First-principles data

* bare rutile SnO2(110), ordered monolayer of the thiol C11H22S (R-SH → RS* + H*, R = undec-10-enyl, H* on a surface anion), 2.33 molecules per nm², 1 per cell: rev-vdW-DF2 (remark: this kind of calculation missed its lab check; sensitive to the slab's thickness) z_max(molecules) − z_max(uncoated surface), excluding H atoms 7.0 angstrom
* bare Ni(111), ordered monolayer of the thiol C10H5F17S (R-SH → RS* + ½ H2, R = 1H,1H,2H,2H-perfluorodecyl), 3.21 molecules per nm², 1 per cell: rev-vdW-DF2 (remark: this kind of calculation missed its lab check) z_max(molecules) − z_max(uncoated surface), excluding H atoms 12.3 angstrom
* bare AlN(10-10), ordered monolayer of the phosphonic acid C10H6F17O3P (R-PO(OH)2 → RPO3H* + H*, R = 1H,1H,2H,2H-perfluorodecyl, H* on a surface anion), 2.59 molecules per nm², 2 per cell: rev-vdW-DF2 (remark: this kind of calculation missed its lab check; protons moved, so the layer isn't quite the equation's product) z_max(molecules) − z_max(uncoated surface), excluding H atoms 12.3 angstrom
* bare WC(0001), ending in W, ordered monolayer of the phosphonic acid C18H39O3P (R-PO(OH)2 → RPO3H* + ½ H2, R = octadecyl), 4.55 molecules per nm², 1 per cell: rev-vdW-DF2 (remark: this kind of calculation missed its lab check) z_max(molecules) − z_max(uncoated surface), excluding H atoms 21.3 angstrom
* bare Al(111), ordered monolayer of the alkyne C8H6 (R-C≡CH → RCC* + ½ H2, R = phenyl), 4.84 molecules per nm², 2 per cell: rev-vdW-DF2 (remark: this kind of calculation missed its lab check) z_max(molecules) − z_max(uncoated surface), excluding H atoms 7.2 angstrom
* HfO2(001) (monoclinic, clean surface), ordered monolayer of the phosphonic acid C11H26NO3P (R-PO(OH)2 → RPO3H* + H*, R = 11-aminoundecyl, H* on a surface anion), grafting density 3.79 molecules/nm², 1 per simulation cell: rev-vdW-DF2 (remark: this kind of calculation missed its lab check) z_max(molecules) − z_max(uncoated surface), excluding H atoms 11.8 angstrom
* hexagonal La2O3, clean (0001) surface, ordered monolayer of C6H6O (R-OH → RO* + H*, R = phenyl, H* on a surface anion), grafting density 2.99 molecules/nm², 2 per simulation cell: rev-vdW-DF2 (remark: this kind of calculation missed its lab check; includes a rearrangement of the surface) z_max(molecules) − z_max(uncoated surface), excluding H atoms 4.5 angstrom
* bare Rh(111), ordered monolayer of the thiol C2H6S (R-SH → RS* + ½ H2, R = ethyl), 5.36 molecules per nm², 1 per cell: rev-vdW-DF2 (remark: this kind of calculation missed its lab check) z_max(molecules) − z_max(uncoated surface), excluding H atoms 4.6 angstrom
* unmodified copper (100), ordered monolayer of the carboxylic acid C8H8O2 (R-COOH → RCOO* + ½ H2, R = benzyl), grafting density 5.26 molecules/nm², 2 per simulation cell: rev-vdW-DF2 (remark: this kind of calculation missed its lab check) z_max(molecules) − z_max(uncoated surface), excluding H atoms 7.5 angstrom
* unfunctionalized MgO(100), ordered monolayer of the carboxylic acid C5H10O2 (R-COOH → RCOO* + H*, R = butyl, H* on a surface anion), grafting density 4.55 molecules/nm², 2 per simulation cell: rev-vdW-DF2 (remark: this kind of calculation missed its lab check) z_max(molecules) − z_max(uncoated surface), excluding H atoms 6.7 angstrom
* unmodified silver (111), ordered monolayer of the thiol C11H22S (R-SH → RS* + ½ H2, R = undec-10-enyl), grafting density 3.97 molecules/nm², 2 per simulation cell: rev-vdW-DF2 (remark: this kind of calculation missed its lab check; without the metal adatoms that real thiolates bind) z_max(molecules) − z_max(uncoated surface), excluding H atoms 12.0 angstrom
* unfunctionalized NiAl(110), ordered monolayer of the thiol C10H5F17S (R-SH → RS* + ½ H2, R = 1H,1H,2H,2H-perfluorodecyl), grafting density 2.89 molecules/nm², 1 per simulation cell: rev-vdW-DF2 (remark: this kind of calculation missed its lab check) z_max(molecules) − z_max(uncoated surface), excluding H atoms 11.6 angstrom